harmonic transition-state theory on r2SCAN+rVV10//rev-vdW-DF2 gives the reaction SiH3CH3* → SiH2CH3* + H* on Si-terminated CoSi2(111) precovered with 5.4 Co per nm² (1.12 nm² cell) (remark: the same calculation in rev-vdW-DF2 missed its lab check on clean surfaces' barriers; may include the slab's own magnetism; an adsorbed state may be short-lived; it may split as it lands; the saddle has no imaginary mode on a rigid slab) a log10 k_fwd (s⁻¹) at 200 °C of 13.0, a log10 k_fwd (s⁻¹) at 300 °C of 13.1 and a log10 k_fwd (s⁻¹) at 400 °C of 13.0. harmonic transition-state theory on r2SCAN+rVV10//rev-vdW-DF2 gives the reaction Al(C2H5)3* → Al(C2H5)2* + C2H5* on Al-terminated Al3Ti(110) precovered with 2.9 CH3CH(CH3)O per nm² (simulation cell of 1.4 nm² in the surface plane) (remark: the same calculation in rev-vdW-DF2 missed its lab check on clean surfaces' barriers; an adsorbed state may be short-lived; the layer rearranges into a lower form than its reference; may be too fast, as any rise to the separated fragments isn't counted) a log10 k_fwd (s⁻¹) at 200 °C of 9.1, a log10 k_fwd (s⁻¹) at 300 °C of 9.3 and a log10 k_fwd (s⁻¹) at 400 °C of 9.5. harmonic transition-state theory on rev-vdW-DF2 predicts that the reaction H2O* + Cl* → HCl* + OH* on Ni/Si-terminated NiSi(010) (axes b < a < c) (remark: this method missed its lab check on barriers) has a lg(k_f/s⁻¹) at 200 °C, site-normalised, unit coverages of 9.5, a lg(k_f/s⁻¹) at 300 °C, site-normalised, unit coverages of 10.1, a lg(k_f/s⁻¹) at 400 °C, site-normalised, unit coverages of 10.5 and a log10 of the site-normalized backward rate constant in s⁻¹ at unit coverages, 300 °C of 12.3. harmonic transition-state theory on r2SCAN+rVV10//rev-vdW-DF2 gives the reaction Co(tmeda)Cl2* → Co(CH3N(CH2)CH2CH2N(CH3)CH3)Cl2* + H* on Co/Si-terminated CoSi(100) precovered with 6.4 Cl per nm² (1.56 nm² cell, tmeda: tetramethylethylenediamine) (remark: the same calculation in rev-vdW-DF2 missed its lab check on clean surfaces' barriers; the energy of spin polarization is rev-vdW-DF2's; the barrier may be too low, as DFT didn't follow the whole path; the slab's lower magnetic state isn't used; may be too fast, as any rise to the separated fragments isn't counted; may be off by tenths of an eV, from the treatment of spin) a log10 k_fwd (s⁻¹) at 200 °C of -2.5, a log10 k_fwd (s⁻¹) at 300 °C of 0.3 and a log10 k_fwd (s⁻¹) at 400 °C of 2.3. harmonic transition-state theory on r2SCAN+rVV10//rev-vdW-DF2 predicts that the reaction cyclo[CCCHCHCHCH]* → cyclo[CCCCHCHCH]* + H* on Si-terminated tetragonal WSi2(112) precovered with 14.5 Si per nm² (simulation cell of 1.24 nm² in the surface plane) (remark: the same calculation in rev-vdW-DF2 missed its lab check on clean surfaces' barriers; the surface itself rearranges; an adsorbed state may be short-lived; the barrier may be far too high, as the path may not begin at the reactant's lowest pose; the search may have missed a lower arrangement of the layer) has a log10 k_fwd (s⁻¹) at 200 °C of -10.9, a log10 k_fwd (s⁻¹) at 300 °C of -6.8 and a log10 k_fwd (s⁻¹) at 400 °C of -3.9. harmonic transition-state theory on optB88-vdW//rev-vdW-DF2 predicts that the reaction Ru(cymene)(chd)* + O* → Ru(cymene)* + cyclo[CH(O)CH2CH2CHCHCH]* on Ru(10-11) (chd: 1,3-cyclohexadiene, cymene: p-cymene) (remark: the same calculation in rev-vdW-DF2 missed its lab check on barriers; the path may rise further; a much lower path may exist; only an estimate, as no saddle converged) has a lg(k_f/s⁻¹) at 200 °C, site-normalised, unit coverages of -4.0, a lg(k_f/s⁻¹) at 300 °C, site-normalised, unit coverages of -1.0, a lg(k_f/s⁻¹) at 400 °C, site-normalised, unit coverages of 1.2 and a log10 of the site-normalized backward rate constant in s⁻¹ at unit coverages, 300 °C of -20.8. harmonic transition-state theory on r2SCAN+rVV10//rev-vdW-DF2 predicts that the dissociation of adsorbed Rh(CH2CHCH2)(CO)2 into adsorbed Rh(CH2CHCH2)(CO) and CO on the Al/Rh-terminated RhAl(110) surface bearing 7.9 H atoms per nm² (simulation cell of 1.01 nm² in the surface plane) (remark: the same calculation in rev-vdW-DF2 missed its lab check on clean surfaces' barriers; may be too fast, as any rise to the separated fragments isn't counted) has a log10 k_fwd (s⁻¹) at 200 °C of 8.3, a log10 k_fwd (s⁻¹) at 300 °C of 9.1, a log10 k_fwd (s⁻¹) at 400 °C of 9.7 and a log10 of the reactive uptake coefficient at 300 °C, excluding site blocking by the layer of 0.0. harmonic transition-state theory on RPBE//rev-vdW-DF2 gives the reaction AlH2F* → AlHF* + H* on Al-terminated NiAl(100) a log10 k_fwd (s⁻¹) at 200 °C of 9.7, a log10 k_fwd (s⁻¹) at 300 °C of 10.3, a log10 k_fwd (s⁻¹) at 400 °C of 10.8, a log10 of the site-normalized backward rate constant in s⁻¹ at unit coverages, 300 °C of 8.2 and a base-10 logarithm of the reactive sticking coefficient at 300 °C of 0.0. harmonic transition-state theory on r2SCAN+rVV10//rev-vdW-DF2 gives the reaction CHC(O)CC(O)O* → CC(O)CC(O)O* + H* on Ir(100) (remark: the same calculation in rev-vdW-DF2 missed its lab check on barriers) a log10 k_fwd (s⁻¹) at 200 °C of 4.5, a log10 k_fwd (s⁻¹) at 300 °C of 6.1, a log10 k_fwd (s⁻¹) at 400 °C of 7.2 and a log10 of the site-normalized backward rate constant in s⁻¹ at unit coverages, 300 °C of 6.1. harmonic transition-state theory on optB88-vdW//rev-vdW-DF2 gives the reaction TaCp2* + H* → Ta(Cp)* + CpH* on N-terminated ε-TaN(10-11) (remark: the same calculation in rev-vdW-DF2 missed its lab check on barriers; the barrier may be far too high, as the path may not begin at the reactant's lowest pose) a lg(k_f/s⁻¹) at 200 °C, site-normalised, unit coverages of -18.9, a lg(k_f/s⁻¹) at 300 °C, site-normalised, unit coverages of -13.1, a lg(k_f/s⁻¹) at 400 °C, site-normalised, unit coverages of -9.0 and a log10 of the site-normalized backward rate constant in s⁻¹ at unit coverages, 300 °C of -10.1. harmonic transition-state theory on r2SCAN+rVV10//rev-vdW-DF2 gives the reaction HfHCpN* → HfHN* + (Cp)* on Hf/N-terminated HfN(100) (remark: the same calculation in rev-vdW-DF2 missed its lab check on barriers; DFT didn't follow the whole path) a log10 k_fwd (s⁻¹) at 200 °C of -3.8, a log10 k_fwd (s⁻¹) at 300 °C of -0.8, a log10 k_fwd (s⁻¹) at 400 °C of 1.2 and a log10 of the site-normalized backward rate constant in s⁻¹ at unit coverages, 300 °C of 5.7. harmonic transition-state theory on RPBE//rev-vdW-DF2 predicts that the reaction Al(CH3CH(CH2)CH3)I* → Al(CH3CH(CH2)CH3)* + I* on Al/Cu-terminated θ-CuAl2(101) has a log10 k_fwd (s⁻¹) at 200 °C of 9.3, a log10 k_fwd (s⁻¹) at 300 °C of 9.9, a log10 k_fwd (s⁻¹) at 400 °C of 10.3 and a log10 of the site-normalized backward rate constant in s⁻¹ at unit coverages, 300 °C of 7.7. harmonic transition-state theory on rev-vdW-DF2 predicts that the surface step NH3* + F* → NH2* + HF* on the Si/Ti-terminated (131) surface of C54 TiSi2, indexed with a < b < c (remark: this method missed its lab check on barriers) has a lg(k_f/s⁻¹) at 200 °C, site-normalised, unit coverages of -5.7, a lg(k_f/s⁻¹) at 300 °C, site-normalised, unit coverages of -2.4, a lg(k_f/s⁻¹) at 400 °C, site-normalised, unit coverages of -0.1 and a log10 of the site-normalized backward rate constant in s⁻¹ at unit coverages, 300 °C of 11.5. harmonic transition-state theory on rev-vdW-DF2 gives *(CH3)2NNH2 → *CH3N(CH2)NH2 + *H on CO*-precovered Rh(111), 9.9 CO* nm⁻² (simulation cell of 1.01 nm² in the surface plane) (remark: this method missed its lab check on clean surfaces' barriers; the layer rearranges into a higher form than its reference, and a lower one may exist; may be too fast, as any rise to the separated fragments isn't counted) a log10 k_fwd (s⁻¹) at 200 °C of 8.1, a log10 k_fwd (s⁻¹) at 300 °C of 9.2 and a log10 k_fwd (s⁻¹) at 400 °C of 9.9. harmonic transition-state theory on r2SCAN+rVV10//rev-vdW-DF2 gives the reaction SiCl4* → SiCl3* + Cl* on Si-terminated tetragonal MoSi2(112) precovered with 16.9 Si per nm² (1.24 nm² cell) (remark: the same calculation in rev-vdW-DF2 missed its lab check on clean surfaces' barriers; the surface itself rearranges; the layer rearranges into a lower form than its reference; the layer has a lower arrangement that the search missed; counts from the reactant's rearranged layer; DFT didn't follow the whole path; may be too fast, as any rise to the separated fragments isn't counted) a log10 k_fwd (s⁻¹) at 200 °C of 7.2, a log10 k_fwd (s⁻¹) at 300 °C of 8.1 and a log10 k_fwd (s⁻¹) at 400 °C of 8.7. harmonic transition-state theory on rev-vdW-DF2 gives RuO(OH)(ads) → RuO2(ads) + H(ads) on RuAl(110) with mixed Al/Ru termination (remark: this method missed its lab check on barriers) a log10 k_fwd (s⁻¹) at 200 °C of 5.4, a log10 k_fwd (s⁻¹) at 300 °C of 6.8, a log10 k_fwd (s⁻¹) at 400 °C of 7.8 and a log10 of the site-normalized backward rate constant in s⁻¹ at unit coverages, 300 °C of 4.5. harmonic transition-state theory on r2SCAN+rVV10//rev-vdW-DF2 gives dissociation of adsorbed SiCl2I into SiClI* and Cl* on Si-terminated Mo5Si3(110) (remark: the same calculation in rev-vdW-DF2 missed its lab check on barriers; further bonds break past the saddle) a log10 k_fwd (s⁻¹) at 200 °C of 11.0, a log10 k_fwd (s⁻¹) at 300 °C of 11.3, a log10 k_fwd (s⁻¹) at 400 °C of 11.5 and a log10 of the site-normalized backward rate constant in s⁻¹ at unit coverages, 300 °C of 1.8. harmonic transition-state theory on r2SCAN+rVV10//rev-vdW-DF2 gives the reaction AlH3Br* → AlH2Br* + H* on Al-terminated D023-ZrAl3(110) (remark: the same calculation in rev-vdW-DF2 missed its lab check on barriers) a log10 k_fwd (s⁻¹) at 200 °C of 12.3, a log10 k_fwd (s⁻¹) at 300 °C of 12.4, a log10 k_fwd (s⁻¹) at 400 °C of 12.6 and a log10 of the site-normalized backward rate constant in s⁻¹ at unit coverages, 300 °C of 9.7. harmonic transition-state theory on r2SCAN+rVV10//rev-vdW-DF2 predicts that the reaction Ti(cyclo[CCHCHCHCH])(Cp)* → Ti(Cp)* + cyclo[CCHCHCHCH]* on Si/Ti-terminated Ti5Si3(0001) (remark: the same calculation in rev-vdW-DF2 missed its lab check on barriers; run without spin, with rev-vdW-DF2's change with spin added; the program warned about an electronic state; an adsorbate's ring lies on the surface, and has nearly left its metal; the path may rise further; only an estimate, as no saddle converged) has a log10 k_fwd (s⁻¹) at 200 °C of 6.6, a log10 k_fwd (s⁻¹) at 300 °C of 7.6 and a log10 k_fwd (s⁻¹) at 400 °C of 8.3. harmonic transition-state theory on RPBE//rev-vdW-DF2 predicts that the reaction AlCl3* → AlCl2* + Cl* on Al/Sc-terminated Al3Sc(111) precovered with 2.5 (MeCp) per nm² (simulation cell of 2.03 nm² in the surface plane) (remark: the surface itself rearranges; the layer rearranges into a higher form than its reference, and a lower one may exist; an adsorbed state may be short-lived; it may split as it lands; the saddle has no imaginary mode on a rigid slab; may include a further rebuilding of the surface; may be too fast, as any rise to the separated fragments isn't counted; the reactant is unbound in this method, so this means little) has a log10 k_fwd (s⁻¹) at 200 °C of 11.1, a log10 k_fwd (s⁻¹) at 300 °C of 11.3 and a log10 k_fwd (s⁻¹) at 400 °C of 11.4. harmonic transition-state theory on optB88-vdW//rev-vdW-DF2 predicts that the reaction Co(tmeda)Cl2* + Si(CH3)3* → Co(tmeda)Cl* + SiCl(CH3)3* on Co(0001) (tmeda: tetramethylethylenediamine) (remark: the same calculation in rev-vdW-DF2 missed its lab check on barriers; a bond is so stretched that an adsorbate may be little more than its pieces; the barrier may be far too high, as the path may not begin at the reactant's lowest pose; the path may not begin at the reactant's pose; only an estimate, as no saddle converged) has a lg(k_f/s⁻¹) at 200 °C, site-normalised, unit coverages of -5.6, a lg(k_f/s⁻¹) at 300 °C, site-normalised, unit coverages of -2.3 and a lg(k_f/s⁻¹) at 400 °C, site-normalised, unit coverages of 0.1. harmonic transition-state theory on optB88-vdW//rev-vdW-DF2 gives the dissociation of adsorbed HCOOH into adsorbed HCOO and H on F-precovered Mo(321) (10.8 F atoms per nm²) (simulation cell of 1.11 nm² in the surface plane) (remark: the same calculation in rev-vdW-DF2 missed its lab check on clean surfaces' barriers) a log10 k_fwd (s⁻¹) at 200 °C of 7.0, a log10 k_fwd (s⁻¹) at 300 °C of 8.1, a log10 k_fwd (s⁻¹) at 400 °C of 8.8 and a log10 of the site-normalized backward rate constant in s⁻¹ at unit coverages, 300 °C of 3.1. harmonic transition-state theory on optB88-vdW//rev-vdW-DF2 predicts that dissociation of adsorbed CH3NH into CH3N* and H* on Al-terminated Ni2Al3(10-11) (remark: the same calculation in rev-vdW-DF2 missed its lab check on barriers) has a log10 k_fwd (s⁻¹) at 200 °C of -0.2, a log10 k_fwd (s⁻¹) at 300 °C of 2.3, a log10 k_fwd (s⁻¹) at 400 °C of 4.0 and a log10 of the site-normalized backward rate constant in s⁻¹ at unit coverages, 300 °C of -0.3. harmonic transition-state theory on rev-vdW-DF2 predicts that the dissociation of SiHI2* into SiI2* and H* on the Si-terminated HfSi(210) surface (lattice parameters b < c < a) (remark: this method missed its lab check on barriers; an adsorbate has partly split) has a log10 k_fwd (s⁻¹) at 200 °C of 8.9, a log10 k_fwd (s⁻¹) at 300 °C of 9.7 and a log10 k_fwd (s⁻¹) at 400 °C of 10.3.